First-principles data

- delafossite AgScO<sub>2</sub>: SevenNet-l3i5 (machine-learned potential) bulk modulus B 124 GPa
- tetragonal ordered PbSnS<sub>0.5</sub>Se<sub>1.5</sub> (P4mm, no. 99): GGA-PBEsol bulk modulus B 54 GPa
- LiRhS2 (R-3m): PET-OMat-S (machine-learned potential) bulk modulus B 71 GPa
- tetragonal strontium scandium oxide (Sr<sub>2</sub>Sc<sub>2</sub>O<sub>5</sub>) (P4/mmm, no. 123): GGA-PBEsol bulk modulus B 122 GPa
- rhombohedral ScCuOTe (R-3m, no. 166): SevenNet-0 (machine-learned potential) bulk modulus B 82 GPa
- MoBaPO6 (P312): MACE-MPA-0 (machine-learned potential) bulk modulus B 97 GPa
- CsCuGeF6 (P312): PET-MAD-S 1.6 (machine-learned potential) bulk modulus B 31 GPa
- monoclinic Rb<sub>2</sub>ScSbS<sub>4</sub> (P2/m, no. 10): r²SCAN bulk modulus B 48 GPa
- LaHAt2 (R3m, rhombohedral), lattice fixed to that of LaFAt2: rev-vdW-DF2 bulk modulus B 17 GPa
- trigonal Co-Pd-Ni compound Co<sub>3</sub>PdNi<sub>2</sub> (P3m1, no. 156): EAM (force field) bulk modulus B 174 GPa
- tetragonal yttrium manganese iridium arsenide (Y<sub>2</sub>MnIr<sub>4</sub>As<sub>3</sub>) (P-4m2, no. 115): SevenNet-l3i5 (machine-learned potential) (remark: not the ground state; doubtful: it relaxed to a cell whose proportions differ from the given one's by over 8%) bulk modulus B 145 GPa
- double perovskite LiLa<sub>2</sub>TaO<sub>6</sub>: revPBE0 bulk modulus B 99 GPa
- monoclinic SnSi<sub>6</sub>C<sub>3</sub>Ge<sub>4</sub> (Cm, no. 8): PET-OMat-S (machine-learned potential) bulk modulus B 60 GPa
- tetragonal PbGeS<sub>2</sub> (P4/mmm, no. 123): GGA-PBEsol bulk modulus B 65 GPa
- tetragonal Mn-Pd-Pt compound MnPd<sub>2</sub>Pt<sub>9</sub> (P4/mmm, no. 123): MACE-MPA-0 (machine-learned potential) bulk modulus B 230 GPa
- hexagonal Ni-Fe compound Ni<sub>3</sub>Fe (P6<sub>3</sub>/mmc, no. 194): GGA-PBEsol bulk modulus B 226 GPa